Simulation summary

a-InGaZnO (In:Ga:Zn = 2:2:1), O atom (bonded to 4 In; 3.04 Å from the defect) at interstitial H (charge -1; as H on metal; nearest metals Zn at 1.9 Å, In at 1.9 Å, In at 2.1 Å, In at 3.2 Å and In at 3.3 Å) by DFT (r2SCAN) (remark: such values missed their lab check; a learned potential made the glass; usually not the lowest form at this charge) -> NQCC C_Q for ¹⁷O 1.50 MHz, EFG tensor asymmetry 0.66
(0001)-oriented wurtzite Al0.67Sc0.33N between shorted (111)-oriented platinum electrodes, 8 cation planes thick, ordered alloy with zigzag chains of the rarer cation, fcc Pt strained to fit the film, abrupt single-domain model, with 1/3 H added for each outermost cation at its top interface, polarized toward the top interface by PBEsol on r2SCAN+rVV10 geometries (remark: not checked against measurements; includes any change in the interface's reconstruction) -> energy change from the stoichiometric interface (relative to H2 at 0 K, uncorrected) -0.30 eV per H added
a-GaZnO (Ga:Zn = 1:2), O atom (neighbours Zn at 1.89 Å (which has 3 O), Zn at 2.00 Å (4 O), Zn at 2.05 Å (5 O), Zn at 2.08 Å (5 O); 2.73 Å from the defect) at an O vacancy (charge +1; the missing O was bonded to 1 Ga and 3 Zn; nearest metals Zn at 1.6 Å, Zn at 1.9 Å, Zn at 2.2 Å, Ga at 3.2 Å and Zn at 3.2 Å) by HSE06 on r2SCAN geometries (remark: a learned potential made the glass; this form is never the stable one in HSE06) -> Ns↑ − Ns↓ in the atom's PAW sphere 0.007 electrons, l = 1 projected spin population in the atom's PAW augmentation sphere 0.067 electrons
the gas-phase oxidative addition RhCl(CO) + CH4 → RhH(CH3)Cl(CO) by r2SCAN-D4//ωB97X-D3(BJ) (remark: the same calculation in ωB97M-V missed its lab check on activation energies) -> enthalpy barrier at 298 K with respect to the free reactants on the triplet potential energy surface 82.2 kJ/mol
Si substituting for Ti at the coincidence interface of C54 TiSi2(001) with Ru(0001), one antisite atom per 0.79 nm², matched at 1:3 surface cells, rotated by 29.9°, Ru strained by 2% and 1.4%, with a the shortest axis and c the longest by DFT (r2SCAN) (remark: not checked against measurements; an idealized interface, with no sites tried inside the Ru; the conductor would break within itself first) -> free-surface segregation energy in TiSi2, antisite on the TiSi2 fracture surface, referenced to a bulk substitutional site (negative if bound) -3.43 eV
isolated neutral Na–Cr atom pair, lowest electronic state found, head-on collision, by centre-of-mass energy by scalar-relativistic LDA (remark: not checked against measurements) -> r_min(E = 1000 eV) 0.4114 Å, r_min(E = 3000 eV) 0.2611 Å
Ir(111), with a quarter layer of O in fcc hollows (2×2), surface Ir atom (bonded to 9 Ir, and to N of the adsorbate; 1.1 Å below the adsorbate-free surface's top heavy atom) beside reacted SiH(NMe2)3 (rearranged), coverage 0.98 per nm² by RPBE ΔSCF on r2SCAN+rVV10 geometries (remark: its lab check passed, but had no case like this; other products may be lower) -> iridium 4f7/2 electron binding energy below the Fermi level after calibration against a single experimental peak 60.63 eV, Ir 4f7/2 BE shift from the substrate signal -0.17 eV
a-InGaZnO (In:Ga:Zn = 3:1:2), Zn atom (bonded to 4 O; 2.54 Å from the defect) at interstitial H (charge +1; as a hydroxyl; nearest metals Zn at 2.5 Å, In at 2.7 Å, Ga at 2.8 Å, Ga at 3.0 Å and In at 3.1 Å) by DFT (r2SCAN) (remark: not checked against measurements; a learned potential made the glass; the structure isn't a minimum in HSE06; without the cell's charged background, about 0.2 eV higher per unit of positive charge; with the core hole its sign may differ) -> Zn 1s binding energy shift in the initial-state approximation, relative to the Zn mean in the pristine film 0.46 eV, initial-state Zn 1s core-level shift (CLS) from the same atom's binding energy in the pristine structure 0.35 eV